Simulation summary

## TaNbNiSi2 [#8]
HSE06 hybrid DFT results
density of states within about 0.4 eV of the Fermi level: 0.208 states/eV per atom
shear modulus (Hill average): 141.0 GPa
Young's modulus (Hill average): 350.6 GPa
Poisson's ratio (Hill average): 0.243
longitudinal speed of sound in a polycrystal: 6.701 km/s
transverse speed of sound in a polycrystal: 3.905 km/s

## PtGeSb [#14]
DFT (PBEsol) results
density of states within about 0.4 eV of the Fermi level: 0.153 states/eV per atom

## ikunolite (Bi4S3)
r2SCAN+D3(BJ) results
density of states within about 0.4 eV of the Fermi level: 0.171 states/eV per atom

## CuAuSn [#216]
r2SCAN meta-GGA results
density of states within about 0.4 eV of the Fermi level: 0.336 states/eV per atom

## Mo3RuIrPt [#38]
DFT (PBEsol) results
density of states within about 0.4 eV of the Fermi level: 0.808 states/eV per atom

## Pd6CuBi [P4/mmm], neutral Pd-on-Bi antisite, 32-atom cell
r2SCAN meta-GGA results
density of states within about 0.4 eV of the Fermi level: 0.923 states/eV per atom

## YScPd [#62]
HSE06 hybrid DFT results
density of states within about 0.4 eV of the Fermi level: 0.869 states/eV per atom

## Ba2CoAgN [P4/mmm]
WC results
density of states within about 0.4 eV of the Fermi level: 0.544 states/eV per atom

## Cs2ZnF5 [#123], neutral vacant F site (5-fold site), calculated in a cell of 32 atoms
TASK results
density of states within about 0.4 eV of the Fermi level: 0.464 states/eV per atom

## 1T-palladium ditelluride, Cd-on-Pd substitution, dopant: Cd, 5.56%
DFT (PBEsol) results
density of states within about 0.4 eV of the Fermi level: 0.483 states/eV per atom

## CuInSn [#166], neutral vacant Cu site, calculated in a cell of 24 atoms
DFT (PBEsol) results
density of states within about 0.4 eV of the Fermi level: 0.398 states/eV per atom

## BaNbP2O8 [#12], neutral vacant O site (site 1 of 3), calculated in a cell of 36 atoms
r2SCAN meta-GGA results
density of states within about 0.4 eV of the Fermi level: 0.306 states/eV per atom

## MgRu2Al3 [#123], Ca-on-Mg substitution, sublattice concentration 1/9
optB88-vdW results
remark: doubtful
density of states within about 0.4 eV of the Fermi level: 0.273 states/eV per atom

## pentavanadium octasulfide (V5S8) [#12], Au-on-vanadium substitution (site 1 of 3), sublattice concentration 1/10
HSE06 hybrid DFT results
remark: doubtful: the cell isn't fully relaxed
density of states within about 0.4 eV of the Fermi level: 0.116 states/eV per atom
spin polarisation near the Fermi level: 49.16 %
net spin moment of the cell: 14.33 μB
largest spin moment on one atom: 1.944 μB

## LaRh6Sn4 [P-6m2], In substituting for Sn (6-fold site), 12.5% In
HSE06 hybrid DFT results
density of states within about 0.4 eV of the Fermi level: 0.340 states/eV per atom

## Ti2NbCo6Pt3 [#6], Cu-on-Pt substitution (next to 8 Co, 2 Nb and 2 Ti), sublattice concentration 1/6
r2SCAN+rVV10 results
density of states within about 0.4 eV of the Fermi level: 0.459 states/eV per atom
spin polarisation near the Fermi level: -73.47 %
net spin moment of the cell: 8.224 μB
largest spin moment on one atom: 1.392 μB

## Pt8Te [#139], neutral vacant Pt site (next to 10 Pt and 2 Te), calculated in a cell of 27 atoms
DFT (PBEsol) results
density of states within about 0.4 eV of the Fermi level: 0.889 states/eV per atom

## HfTi3CrC5 [#160]
rev-vdW-DF2 results
density of states within about 0.4 eV of the Fermi level: 0.412 states/eV per atom

## ordered Hf0.5Ti0.5SeTe [#156], As-on-Te substitution (site 1 of 4), sublattice concentration 1/12
rVV10 results
density of states within about 0.4 eV of the Fermi level: 0.420 states/eV per atom

## Ni4TiSi3 [#35]
DFT (PBEsol) results
density of states within about 0.4 eV of the Fermi level: 0.502 states/eV per atom

## Pd3Au7 [C2/m]
r2SCAN meta-GGA results
density of states within about 0.4 eV of the Fermi level: 0.359 states/eV per atom

## orthorhombic platinum silicide, In-on-Pt substitution, sublattice concentration 1/16
r2SCAN meta-GGA results
density of states within about 0.4 eV of the Fermi level: 0.260 states/eV per atom

## LaRh2Cu4 [I4/mmm], neutral Rh-on-Cu antisite, 28-atom cell
HSE12 results
remark: doubtful: the cells may be in different spin or electronic states, so their differences needn't come from the stated change
density of states within about 0.4 eV of the Fermi level: 0.405 states/eV per atom

## EuCuSb [#194], Ge-on-Sb substitution, sublattice concentration 1/8
r2SCAN meta-GGA results
remark: doubtful
density of states within about 0.4 eV of the Fermi level: 2.380 states/eV per atom

## RhNi2Zn3 [P4/mmm]
r2SCAN meta-GGA results
density of states within about 0.4 eV of the Fermi level: 0.382 states/eV per atom

## Sr2Pt4Ga3Sn [#115]
HSE06 hybrid DFT results
density of states within about 0.4 eV of the Fermi level: 0.398 states/eV per atom

## D88 pentatitanium trisilicide, Pt-on-Si substitution, sublattice concentration 1/12
HSE06 hybrid DFT results
density of states within about 0.4 eV of the Fermi level: 0.467 states/eV per atom

## Ni6In2N [#123]
rVV10 results
density of states within about 0.4 eV of the Fermi level: 0.759 states/eV per atom

## Pd3Ge4 [#166], Cd-on-Pd substitution (next to 7 Ge and 1 Pd), sublattice concentration 1/12
DFT (PBEsol) results
density of states within about 0.4 eV of the Fermi level: 0.390 states/eV per atom

## Heusler VNi2Al, Co-on-Ni substitution, sublattice concentration 1/16
r2SCAN+rVV10 results
density of states within about 0.4 eV of the Fermi level: 0.879 states/eV per atom
spin polarisation near the Fermi level: 0.89 %
largest spin moment on one atom: 1.443 μB

## ordered MoVS2.5Te1.5 [#8], Sb-on-Te substitution (site 3 of 3), sublattice concentration 1/6
HSE06+D3(BJ) results
remark: doubtful: the cell isn't fully relaxed
density of states within about 0.4 eV of the Fermi level: 0.277 states/eV per atom

## Bi4As3 [#166], neutral interstitial As, calculated in a cell of 28 atoms
HSE06 hybrid DFT results
density of states within about 0.4 eV of the Fermi level: 0.450 states/eV per atom